C (space group No. 227), defect pair of oxygen at a substitutional site and aluminum at a substitutional site, Cs-symmetric defect, net charge 0; HSE06 at r²SCAN's lattice; mean distance from O to 2 C neighbours (for the defect's O) 1.448 Å